According to r²SCAN, Y on Al's site in Al7BN8 (Cm) (an ordered alloy, on the 4b site with 4 N neighbours at a mean 1.90 Å) has a local moment on the Y atom (charge -1, in its PAW sphere) of 0.17 μB.